{"compound": "SrPbAl₄O₂(BO₃)₄", "space_group": "R3̄", "method": "r²SCAN", "elongation of the equilibrium shape": 1, "flatness of the equilibrium shape": 2.11, "share of the equilibrium shape on its main form of face [%]": 59, "mean surface energy of the equilibrium shape [J/m²]": 0.65, "formation energy of a 5 nm particle [eV per atom]": -2.780, "sphericity of the equilibrium shape": 0.78}
{"compound": "TiSi6(BH4)4F24", "space_group": "C2", "system": "(100) surface", "method": "band alignment in G0W0 (on r2SCAN's bands)", "ionisation energy by G0W0 [eV]": 9.64, "electron affinity by G0W0 [eV]": 3.01}
{"compound": "Ho₂ScRu₂Si₃", "space_group": "Cmcm", "method": "r²SCAN", "volume [Å³/atom]": 18.3}
{"compound": "ThCr2Si2-type YIr₂Si₂", "method": "r²SCAN", "magnetic moment [μB/atom]": 0.00}
{"compound": "iron trigallide", "space_group": "P4₂/mnm", "method": "r²SCAN", "magnetic moment [μB/atom]": 0.00}
{"compound": "Tb₂Te₂S", "space_group": "R3̄m", "method": "HSE06+D3", "remark": "4f levels left out", "calculated band gap [eV]": 0.70}
{"compound": "Al₁₅V₃W₂₂O₉₆", "space_group": "P1", "method": "HSE", "calculated band gap with spin-orbit coupling [eV]": 1.21}
{"compound": "RbBaZrNbO₆", "space_group": "P4/nmm", "method": "DD-RSH-CAM with spin-orbit coupling", "calculated band gap [eV]": 4.73}
{"compound": "Nb₄GeB₄", "space_group": "Immm", "method": "r²SCAN", "formation energy [eV/atom]": -0.60}
{"compound": "Ag₃PSe₄", "space_group": "Pmn2₁", "method": "DD-RSH-CAM with spin-orbit coupling", "calculated excess of the least direct gap over the band gap by DD-RSH-CAM [eV]": 0.11}
{"compound": "Sc₄TaC₄", "space_group": "C2/m", "method": "r²SCAN", "density [g/cm³]": 5.51, "energy above competing phases [meV/atom]": 34, "cohesive energy [eV/atom]": 6.74, "states at Fermi level [per eV per atom]": 0.22}
{"compound": "TbNi4In", "space_group": "F-43m", "method": "r²SCAN", "density [g/cm³]": 9.91, "energy above competing phases [meV/atom]": -19, "states at Fermi level [per eV per atom]": 0.69}